Calculated properties

When TcCrNaO$_{4}$ (Pm) is calculated with r2SCAN+U, the largest atomic moment is 2.42 μB, the magnetisation is 0.00 T and the lead of parallel spins over the best other order is -144 meV per magnetic atom.

We ran HSE06 hybrid DFT on InAgI$_{2}$ (I4/mcm) and found that its volume is 34.4 Å³/atom.

We ran r2SCAN with spin-orbit coupling on HgTl$_{2}$Se$_{4}$ (Cmc2$_{1}$) and found that its Rashba coefficient of the conduction edge in r2SCAN is 0.86 eV Å, its share of the conduction edge's spins on one axis in r2SCAN is 58 %, its overall share of the conduction edge's spins on one axis in r2SCAN is 57 % and its valley splitting of the valence edge in r2SCAN is 0.000 meV.

When MgGaGe (P4/nmm) is calculated with DFT (PBE), the volume is 20.5 Å³/atom.

When NaCl-type silver monoiodide (NSP calculation) is calculated with r2SCAN+rVV10, the density is 6.97 g/cm³ and the cohesive energy is 2.57 eV/atom. When AgI (phase not stated) is measured, the density is 5.68 g/cm³ (298 K) and the cohesive energy is 109 kcal/mol (four-coordinate structure).

When Mg2In5Ga (P4mm) is calculated with DFT (PBE), the formation energy is -0.04 eV/atom.

We ran r2SCAN meta-GGA on SnCuTi (P6$_{3}$/mmc) and found that its calculated band gap is 0.00 eV.

When CuTlTe (Pnma) is calculated with HSE06 hybrid DFT, the calculated band gap is 0.60 eV.